Fe(H2PO2)3 (R-3); r2SCAN+rVV10; distance to the convex hull 107 meV per atom; crystal binding energy relative to isolated atoms 4.12 eV/atom; D<sub>calc</sub> 2.57 g/cc
ThO2 (Fm-3m), at 300 K; DFT-r2SCAN; percentage ratio of third-order to harmonic forces under classical thermal sampling 12; 4ph percentage of the scattering rate of heat-carrying modes 3; Wigner coherence term as a percentage of total κ<sub>L</sub> 2
Bi3O2Se3 (I4/mmm); r2SCAN + SOC (remark: The undoped crystal's own electrons and holes change the coefficient by 10 μV/K or more up to 10¹⁹ per cm³ at 300 K, up to 10²⁰ at 600 K and up to 10²⁰ at 900 K, and the second set's often at heavier doping and lower temperature too. Those values, of which some even have their sign reversed, hang on the gap, and on giving electrons and holes the same relaxation time. r2SCAN usually makes a gap too narrow. HSE06 gives these bands a gap of 0.38 eV); ratio of electrical conductivity to relaxation time at room temperature without doping 0.51 ×10¹⁸ per Ω m s; ratio of electrical conductivity to relaxation time at 600 K without doping 3.7 ×10¹⁸ per Ω m s; ratio of electrical conductivity to relaxation time at 900 K without doping 8.2 ×10¹⁸ per Ω m s
LaCuOS (No. 129), holes; r2SCAN + SOC; Seebeck coefficient S at room temperature and doping concentration 1e+18 cm⁻³ 609 μV K⁻¹; Seebeck coefficient S at room temperature and doping concentration 1e+19 cm⁻³ 411 μV K⁻¹; Seebeck coefficient S at room temperature and doping concentration 1e+20 cm⁻³ 221 μV K⁻¹; Seebeck coefficient S at room temperature and doping concentration 1e+21 cm⁻³ 69 μV K⁻¹
K<sub>2</sub>NaAlF<sub>6</sub> (No. 225); DFT-r2SCAN; phonon cutoff frequency 666 cm-1; zone-center wavenumber ν<sub>LO</sub> of the highest longitudinal mode 666 cm-1; arithmetic mean of the phonon frequencies 271 cm-1; Debye temperature from the mean phonon frequency 519 K; widest gap in the phonon density of states 91 cm-1; energy of zero-point lattice vibrations 50.4 meV per atom
antifluorite Li<sub>2</sub>S (No. 225); DFT-r2SCAN; mean vibrational wavenumber of the Li sublattice 344 cm-1; mean vibrational wavenumber of the S sublattice 215 cm-1
Ca<sub>2</sub>FeSbO<sub>6</sub> (No. 14), T/K = 300; r2SCAN+U; lattice thermal conductivity κ<sub>L</sub> of an individual 100 nm crystallite along the a axis 4.4 W m⁻¹ K⁻¹; lattice contribution to the thermal conductivity along b within one grain of size 100 nm 4.2 W m⁻¹ K⁻¹; grain-interior phonon thermal conductivity parallel to c at 100 nm grain size 4.6 W m⁻¹ K⁻¹
AuGaSe2 (P42/m), holes; r2SCAN + SOC; Seebeck coefficient S at room temperature and doping concentration 1e+18 cm⁻³ 518 μV K⁻¹; Seebeck coefficient S at room temperature and doping concentration 1e+19 cm⁻³ 322 μV K⁻¹; Seebeck coefficient S at room temperature and doping concentration 1e+20 cm⁻³ 144 μV K⁻¹; Seebeck coefficient S at room temperature and doping concentration 1e+21 cm⁻³ 43 μV K⁻¹
MgTiRhGa (No. 216); DFT-r2SCAN; mean polar LO phonon energy 29 meV
B-Ta2O5 (C2/c); DFT-r2SCAN; temperature derivative of the valence band maximum energy at room temperature without thermal expansion 0.43 meV/K; zero-point renormalization of the valence band maximum at fixed lattice parameters 303 meV; valence band edge shift at room temperature (fixed lattice) 384 meV
LiSrAs (No. 62), T/K = 300; DFT-r2SCAN; percentage ratio of third-order to harmonic forces under classical thermal sampling 17; 4ph percentage of the scattering rate of heat-carrying modes 13; Wigner coherence term as a percentage of total κ<sub>L</sub> 6
CdZnTe<sub>2</sub> (No. 8), electrons; r2SCAN + SOC; peak relaxation-time-normalized power factor at room temperature 1.3 ×10¹⁰ W/(m K² s); peak relaxation-time-normalized power factor at 600 K 4.2 ×10¹⁰ W/(m K² s); peak relaxation-time-normalized power factor at 900 K 10 ×10¹⁰ W/(m K² s)